α-PbO<sub>2</sub>-structured TiO<sub>2</sub> with 1 Dy_Ti and 1 Ta_Ti substitutions in 16 formula units, most stable of the configurations tested, unstressed, P1 space group; r2SCAN+rVV10 (remark: not checked against measurements; the α-PbO2-type cell's phonons weren't tested); smallest lattice constant 4.600 Å; second-longest unit-cell edge 4.933 Å; longest lattice parameter 5.525 Å; volume per f.u. 31.34 Å^3; maximum displacement from an ideal lattice site 0.36 Å
α-PbO<sub>2</sub>-structured TiO<sub>2</sub> with 2 Al_Ti and 1 Mo_Ti substitutions in 16 formula units, most stable of the configurations tested, unstressed, P1 space group; r2SCAN+rVV10 (remark: not checked against measurements; the α-PbO2-type cell's phonons weren't tested); smallest lattice constant 4.518 Å; second-longest unit-cell edge 4.871 Å; longest lattice parameter 5.480 Å; volume per f.u. 30.15 Å^3; maximum displacement from an ideal lattice site 0.20 Å